Relaxed structures from a DFT study of SiH2I2 adsorbed on Si-terminated NbSi2(10-12) precovered with 9.1 Cl per nm²

They can include metastable forms and reference structures, such as a clean host or a free molecule. Learned potentials proposed many of the starting structures, and made any amorphous part.

A slab (Cl14H2I2Nb27Si61), relaxed in rev-vdW-DF2 with the first 45 atoms held:
106
Lattice="14.3393 0 0 -4.658 10.7008 0 0 0 27.5" pbc="T T F"
Si 10.837 1.617 6
Si 6.56 2.243 6.037
Si -0.275 5.184 6
Si 9.787 5.81 6.037
Si 2.952 8.751 6
Si -1.325 9.377 6.037
Si 13.782 0.504 6.487
Si 2.67 4.071 6.487
Si 5.897 7.638 6.487
Nb 8.364 0.541 6.881
Si 4.105 1.081 6.863
Nb 11.592 4.108 6.881
Si 7.332 4.648 6.863
Nb 0.479 7.674 6.881
Si 10.559 8.215 6.863
Nb 0.284 2.986 7.313
Nb 3.511 6.553 7.313
Nb 6.738 10.12 7.313
Nb 1.702 0.082 7.744
Nb 4.929 3.648 7.744
Nb 8.156 7.215 7.744
Si 9.119 3.031 7.763
Si -1.993 6.598 7.763
Si 1.234 10.165 7.763
Si 12.238 1.901 8.138
Si 1.126 5.468 8.138
Si 4.353 9.035 8.138
Si 6.803 2.023 8.588
Si 2.526 2.649 8.626
Si 10.03 5.59 8.588
Si 5.753 6.216 8.626
Si -1.082 9.157 8.588
Si 8.981 9.783 8.626
Si 9.748 0.911 9.076
Si -1.364 4.478 9.076
Si 1.863 8.045 9.076
Nb 4.331 0.947 9.47
Si 0.071 1.487 9.451
Nb 7.558 4.514 9.47
Si 3.298 5.054 9.451
Nb 10.785 8.081 9.47
Si 6.525 8.621 9.451
Nb 10.589 3.393 9.901
Nb -0.523 6.96 9.901
Nb 2.704 10.526 9.901
Nb 11.996 0.492 10.319
Si 5.103 3.451 10.317
Nb 0.881 4.051 10.308
Si 8.308 7.01 10.326
Nb 4.129 7.606 10.34
Si -2.765 10.577 10.332
Si 8.228 2.265 10.738
Si 11.412 5.864 10.685
Si 0.324 9.413 10.685
Si 2.763 2.434 11.096
Si 1.74 6.657 11.198
Si 9.158 9.555 11.208
Si 4.926 10.23 11.198
Si 12.862 3.06 11.32
Si 5.932 5.97 11.286
Si 8.955 4.923 11.639
Si 5.809 1.361 11.671
Si -2.181 8.464 11.709
Nb 6.764 8.548 11.946
Nb 0.381 1.402 12.032
Nb 3.503 4.879 12.034
Si 10.379 1.963 12.095
Si -0.818 5.444 12.073
Si 2.542 8.963 12.093
Nb 9.811 7.335 12.408
Nb 3.359 0.23 12.49
Nb 6.599 3.746 12.454
Nb 11.143 4.455 12.839
Si 4.509 7.83 12.911
Nb 0.031 8.047 12.856
Si 11.965 0.339 12.956
Nb 8.073 0.805 13
Si -3.714 9.875 13.083
Si 4.273 2.642 13.205
Si 1.234 5.391 13.168
Si 7.428 6.345 13.272
Si 1.075 10.312 13.365
Si 1.899 2.896 13.608
Si -2.18 6.721 13.645
Si 8.851 3.37 13.661
Si 5.336 9.882 13.874
Cl 4.104 6.169 14.229
Si 13.483 1.59 14.257
Cl 9.72 8.683 14.673
Cl -1.241 9.581 14.713
Cl 12.543 3.461 14.831
Cl 5.599 3.267 14.888
Cl 1.081 6.781 14.902
Cl 9.741 4.892 14.991
Cl 6.655 0.037 15.216
Cl 9.087 1.897 15.268
Cl 7.067 6.488 15.352
Cl 1.855 3.268 15.706
Cl -2.109 6.702 15.762
Cl 5.617 9.535 15.922
Cl 13.756 0.841 16.164
H 3.959 1.213 16.412
Si 4.125 0.969 17.865
H 5.409 0.286 18.171
I -2.359 10.207 18.596
I 4.132 3.147 18.989

A slab (Cl14H2I2Nb27Si61), relaxed in rev-vdW-DF2 with the first 45 atoms held:
106
Lattice="14.3393 0 0 -4.658 10.7008 0 0 0 27.5" pbc="T T F"
Si 10.837 1.617 6
Si 6.56 2.243 6.037
Si -0.275 5.184 6
Si 9.787 5.81 6.037
Si 2.952 8.751 6
Si -1.325 9.377 6.037
Si 13.782 0.504 6.487
Si 2.67 4.071 6.487
Si 5.897 7.638 6.487
Nb 8.364 0.541 6.881
Si 4.105 1.081 6.863
Nb 11.592 4.108 6.881
Si 7.332 4.648 6.863
Nb 0.479 7.674 6.881
Si 10.559 8.215 6.863
Nb 0.284 2.986 7.313
Nb 3.511 6.553 7.313
Nb 6.738 10.12 7.313
Nb 1.702 0.082 7.744
Nb 4.929 3.648 7.744
Nb 8.156 7.215 7.744
Si 9.119 3.031 7.763
Si -1.993 6.598 7.763
Si 1.234 10.165 7.763
Si 12.238 1.901 8.138
Si 1.126 5.468 8.138
Si 4.353 9.035 8.138
Si 6.803 2.023 8.588
Si 2.526 2.649 8.626
Si 10.03 5.59 8.588
Si 5.753 6.216 8.626
Si -1.082 9.157 8.588
Si 8.981 9.783 8.626
Si 9.748 0.911 9.076
Si -1.364 4.478 9.076
Si 1.863 8.045 9.076
Nb 4.331 0.947 9.47
Si 0.071 1.487 9.451
Nb 7.558 4.514 9.47
Si 3.298 5.054 9.451
Nb 10.785 8.081 9.47
Si 6.525 8.621 9.451
Nb 10.589 3.393 9.901
Nb -0.523 6.96 9.901
Nb 2.704 10.526 9.901
Nb 11.996 0.492 10.319
Si 5.103 3.451 10.317
Nb 0.881 4.051 10.307
Si 8.308 7.01 10.326
Nb 4.129 7.606 10.34
Si -2.765 10.577 10.331
Si 8.228 2.265 10.738
Si 11.412 5.864 10.685
Si 0.324 9.412 10.685
Si 2.763 2.434 11.095
Si 1.74 6.657 11.198
Si 9.158 9.555 11.209
Si 4.926 10.23 11.198
Si 12.862 3.06 11.32
Si 5.932 5.969 11.286
Si 8.955 4.923 11.639
Si 5.809 1.361 11.671
Si -2.181 8.464 11.709
Nb 6.764 8.548 11.946
Nb 0.381 1.402 12.032
Nb 3.502 4.879 12.034
Si 10.379 1.964 12.095
Si -0.818 5.444 12.072
Si 2.542 8.963 12.093
Nb 9.811 7.335 12.408
Nb 3.358 0.23 12.49
Nb 6.599 3.746 12.454
Nb 11.143 4.455 12.839
Si 4.509 7.83 12.911
Nb 0.031 8.047 12.856
Si 11.964 0.339 12.956
Nb 8.073 0.805 13
Si -3.715 9.875 13.084
Si 4.274 2.641 13.205
Si 1.233 5.39 13.167
Si 7.428 6.345 13.272
Si 1.074 10.312 13.365
Si 1.899 2.894 13.607
Si -2.181 6.721 13.645
Si 8.85 3.369 13.661
Si 5.336 9.881 13.874
Cl 4.103 6.169 14.229
Si 13.482 1.591 14.256
Cl 9.718 8.683 14.673
Cl -1.241 9.581 14.712
Cl 12.544 3.463 14.831
Cl 5.598 3.267 14.889
Cl 1.08 6.78 14.902
Cl 9.74 4.891 14.992
Cl 6.653 0.04 15.216
Cl 9.088 1.896 15.268
Cl 7.066 6.487 15.352
Cl 1.856 3.265 15.705
Cl -2.112 6.704 15.762
Cl 5.617 9.535 15.922
Cl 13.75 0.84 16.163
H 3.956 1.215 16.414
Si 4.11 0.956 17.866
H 5.398 0.282 18.175
I -2.365 10.169 18.568
I 4.085 3.121 19.014

A slab (Cl14H2I2Nb27Si61), relaxed in rev-vdW-DF2 with the first 45 atoms held:
106
Lattice="14.3393 0 0 -4.658 10.7008 0 0 0 27.5" pbc="T T F"
Si 10.837 1.617 6
Si 6.56 2.243 6.037
Si -0.275 5.184 6
Si 9.787 5.81 6.037
Si 2.952 8.751 6
Si -1.325 9.377 6.037
Si 13.782 0.504 6.487
Si 2.67 4.071 6.487
Si 5.897 7.638 6.487
Nb 8.364 0.541 6.881
Si 4.105 1.081 6.863
Nb 11.592 4.108 6.881
Si 7.332 4.648 6.863
Nb 0.479 7.674 6.881
Si 10.559 8.215 6.863
Nb 0.284 2.986 7.313
Nb 3.511 6.553 7.313
Nb 6.738 10.12 7.313
Nb 1.702 0.082 7.744
Nb 4.929 3.648 7.744
Nb 8.156 7.215 7.744
Si 9.119 3.031 7.763
Si -1.993 6.598 7.763
Si 1.234 10.165 7.763
Si 12.238 1.901 8.138
Si 1.126 5.468 8.138
Si 4.353 9.035 8.138
Si 6.803 2.023 8.588
Si 2.526 2.649 8.626
Si 10.03 5.59 8.588
Si 5.754 6.216 8.626
Si -1.082 9.157 8.588
Si 8.981 9.783 8.626
Si 9.748 0.911 9.076
Si -1.364 4.478 9.076
Si 1.863 8.045 9.076
Nb 4.331 0.947 9.47
Si 0.071 1.487 9.451
Nb 7.558 4.514 9.47
Si 3.298 5.054 9.451
Nb 10.785 8.081 9.47
Si 6.526 8.621 9.451
Nb 10.59 3.393 9.901
Nb -0.523 6.96 9.901
Nb 2.704 10.526 9.901
Nb 12.005 0.491 10.277
Nb 0.888 4.079 10.304
Si 8.329 7.002 10.321
Nb 4.13 7.595 10.288
Si -2.778 10.592 10.344
Si 5.093 3.449 10.368
Si 8.223 2.282 10.679
Si 11.414 5.846 10.724
Si 0.313 9.422 10.697
Si 12.867 3.131 11.233
Si 5.991 5.969 11.226
Si 1.72 6.652 11.213
Si 9.197 9.551 11.198
Si 4.951 10.217 11.225
Si 2.611 2.455 11.319
Si 5.712 1.327 11.683
Si 9.001 4.936 11.71
Si -2.149 8.495 11.662
Nb 0.224 1.358 12.045
Nb 3.551 5.003 11.991
Si -0.781 5.455 12.02
Nb 6.765 8.52 11.974
Si 10.487 1.826 12.083
Si 2.473 9.027 12.113
Nb 3.402 0.187 12.437
Nb 9.835 7.372 12.424
Nb 6.599 3.724 12.561
Si 12.263 0.226 12.808
Nb 7.952 0.894 12.813
Nb 0.036 7.962 12.837
Si 4.433 7.983 12.838
Nb 11.241 4.402 13.005
Si 4.183 2.768 13.09
Si 7.541 6.395 13.113
Si -3.672 9.907 13.134
Si 1.261 5.008 13.191
Si 8.974 3.15 13.332
Si -2.235 6.851 13.621
Si 1.119 10.198 13.663
Si 12.581 2.279 13.884
Si 0.712 2.933 14.04
Cl 4.017 6.347 14.166
Si 6.169 9.321 14.247
Cl 3.498 1.47 14.742
Cl 6.726 2.196 14.718
Cl 9.677 8.775 14.73
Cl 6.835 5.335 14.813
Cl 1.062 6.582 14.804
Cl 4.606 10.679 14.907
Cl -1.484 8.446 15.004
Cl 9.736 3.847 15.172
Cl -1.928 5.323 15.227
Cl 1.382 9.938 15.75
Cl 12.283 1.6 15.885
Cl 0.909 2.993 16.11
Cl 6.625 8.618 16.137
I 4.349 4.297 17.48
H 6.105 1.581 17.723
I 3.124 0.515 18.445
Si 4.962 2.137 18.49
H 5.305 2.399 19.91

A slab (Cl14Nb27Si60), relaxed in rev-vdW-DF2 with the first 45 atoms held:
101
Lattice="14.3393 0 0 -4.658 10.7008 0 0 0 27.5" pbc="T T F"
Si 10.837 1.617 6
Si 6.56 2.243 6.037
Si -0.275 5.184 6
Si 9.787 5.81 6.037
Si 2.952 8.751 6
Si -1.325 9.377 6.037
Si 13.782 0.504 6.487
Si 2.67 4.071 6.487
Si 5.897 7.638 6.487
Nb 8.364 0.541 6.881
Si 4.105 1.081 6.863
Nb 11.592 4.108 6.881
Si 7.332 4.648 6.863
Nb 0.479 7.674 6.881
Si 10.559 8.215 6.863
Nb 0.284 2.986 7.313
Nb 3.511 6.553 7.313
Nb 6.738 10.12 7.313
Nb 1.702 0.082 7.744
Nb 4.929 3.648 7.744
Nb 8.156 7.215 7.744
Si 9.119 3.031 7.763
Si -1.993 6.598 7.763
Si 1.234 10.165 7.763
Si 12.238 1.901 8.138
Si 1.126 5.468 8.138
Si 4.353 9.035 8.138
Si 6.803 2.023 8.588
Si 2.526 2.649 8.626
Si 10.03 5.59 8.588
Si 5.753 6.216 8.626
Si -1.082 9.157 8.588
Si 8.981 9.783 8.626
Si 9.748 0.911 9.076
Si -1.364 4.478 9.076
Si 1.863 8.045 9.076
Nb 4.331 0.947 9.47
Si 0.071 1.487 9.451
Nb 7.558 4.514 9.47
Si 3.298 5.054 9.451
Nb 10.785 8.081 9.47
Si 6.525 8.621 9.451
Nb 10.589 3.393 9.901
Nb -0.523 6.96 9.901
Nb 2.704 10.526 9.901
Nb 11.996 0.492 10.319
Si 5.104 3.45 10.317
Nb 0.881 4.052 10.305
Si 8.308 7.01 10.325
Nb 4.128 7.606 10.34
Si -2.765 10.577 10.33
Si 8.228 2.265 10.738
Si 11.413 5.864 10.685
Si 0.324 9.412 10.687
Si 2.761 2.437 11.095
Si 1.735 6.655 11.206
Si 9.158 9.556 11.208
Si 4.926 10.229 11.198
Si 12.863 3.06 11.32
Si 5.932 5.969 11.285
Si 8.956 4.923 11.639
Si 5.809 1.358 11.672
Si -2.179 8.465 11.71
Nb 6.765 8.548 11.946
Nb 0.382 1.402 12.034
Nb 3.505 4.881 12.032
Si 10.379 1.963 12.094
Si -0.816 5.442 12.071
Si 2.541 8.965 12.096
Nb 9.812 7.335 12.405
Nb 3.358 0.232 12.486
Nb 6.601 3.746 12.453
Nb 11.144 4.454 12.839
Si 4.509 7.829 12.909
Nb 0.031 8.048 12.859
Si 11.961 0.339 12.956
Nb 8.072 0.807 13.002
Si -3.712 9.875 13.081
Si 4.277 2.644 13.196
Si 1.231 5.363 13.17
Si 7.429 6.344 13.27
Si 1.072 10.312 13.371
Si 1.905 2.882 13.62
Si -2.178 6.721 13.642
Si 8.852 3.369 13.661
Si 5.333 9.881 13.873
Cl 4.104 6.17 14.227
Si 13.482 1.582 14.259
Cl 9.721 8.681 14.668
Cl -1.24 9.614 14.726
Cl 12.549 3.458 14.833
Cl 5.59 3.257 14.885
Cl 1.079 6.766 14.9
Cl 9.744 4.891 14.991
Cl 6.638 0.057 15.22
Cl 9.093 1.894 15.266
Cl 7.069 6.488 15.35
Cl 1.922 3.183 15.728
Cl -2.108 6.705 15.758
Cl 5.611 9.531 15.92
Cl 13.741 0.829 16.169
